{"formula": "Mg3Ni2Si2", "sg": "Pbcm", "xc": "r2SCAN meta-GGA", "magnetic moment [μB per atom]": 0.00}